DFT results

| Formula | System | Functional | Remark | Result |
|---|---|---|---|---|
| OH-terminated α-quartz SiO2(0001) (9.7 geminal silanols/nm²) | etch step (*O)2Si(OH)2 + HF(g) + HF(g) → (*O)2SiF(OH) + HF(g) + H2O(g) (HF replacing OH, with a second HF as the proton's relay), 1.44 nm^2 surface supercell | r²SCAN+rVV10 | this method missed its lab check on barriers | activation barrier relative to the adsorbed state 0.66 eV; relative energy of the transition state, with the separated reactants as zero -0.38 eV; reverse barrier from the adsorbed products 0.96 eV; overall barrier including desorption (largest rise from any state to a later one) 1.22 eV |
| bare TiN(100) | reaction Mo(NMe2)4 → C8H23MoN4* + H* (by C-H scission, on the surface's metal atoms; Mo(NMe2)4 = tetrakis(dimethylamido)molybdenum), 1.16 nm² cell | r²SCAN+rVV10 | this method missed its lab check on barriers; crowded by its periodic images; the path was followed in a higher electronic state | activation energy from the adsorbed state 0.31 eV; transition-state level, with the zero of energy at the separated reactants -2.96 eV |
| Si(110) with all other surface sites terminated by H | reaction Si2H5* + H* → SiH2* + SiH4(g) (elimination from an adsorbed fragment; the group's SiH3 leaves with the other site's H, and its Si atom bonds to that site) at two bonded surface atoms (Ge-Si2H5 and Ge-H), slab area 1.25 nm² per cell | RPBE//r²SCAN+rVV10 | not checked against measurements; a lower path may exist | activation energy 2.54 eV; reverse barrier from the adsorbed products 1.27 eV |
| H-terminated Si(111) with one H per top-layer Si atom | etch step (*Si)SiBr3 + Br2(g) → *SiBr + SiBr4(g) (Br2 breaking the last Si-Si back bond), 1.15 nm^2 surface supercell | HSE06-D3(BJ)//r²SCAN+rVV10 | r2SCAN+rVV10 missed its lab check on barriers; a lower path may exist | activation barrier relative to the adsorbed state 1.58 eV; relative energy of the transition state, with the separated reactants as zero 1.15 eV; reverse barrier from the adsorbed products 3.71 eV; overall barrier including desorption (largest rise from any state to a later one) 1.58 eV |
| a-HfO2 (6.7 OH/nm²) | reaction O-H* + Hf(OtBu)4 → O-Hf(OtBu)3* + tBuOH (Hf(OtBu)4 = tetrakis(tert-butoxo)hafnium) at a full inhibitor layer of (dimethylamino)trimethylsilane (bound by SiMe3(NMe2) + H* → SiC3H9* + C2H7N; 2.5 per nm²), less one molecule per cell,, simulation cell cross-section 1.19 nm² | rev-vdW-DF2//r²SCAN+rVV10 | not checked against measurements; crowded by its periodic images; one patch of a glass that a learned potential made | activation energy from the adsorbed state 1.65 eV |
| β-Si3N4(0001) surface with 6.0 NH2/nm² and 6.0 NH/nm² | reaction N-H* + Hf(NMe2)4 → N-Hf(NMe2)3* + HNMe2 (first ligand exchange), periodic surface cell, 1.50 nm² | ωB97M-V//r²SCAN+rVV10 | r2SCAN+rVV10 missed its lab check on barriers | activation barrier relative to the adsorbed state 0.85 eV; ΔE‡ measured from the infinitely separated reactants -0.11 eV; reverse barrier from the adsorbed products 0.79 eV; overall energy barrier including desorption (largest rise from any state to a later one) 0.85 eV |
| otherwise chlorine-covered germanium (001)-(2×1) surface | reaction BH3(g) → BH2* + H* (dissociative adsorption) at the two atoms of one dimer (bare Ge and bare Ge), periodic surface cell, 2.56 nm² | r²SCAN+rVV10 | this method missed its lab check on barriers | activation barrier relative to the adsorbed state 0.06 eV; ΔE‡ measured from the infinitely separated reactants -1.43 eV |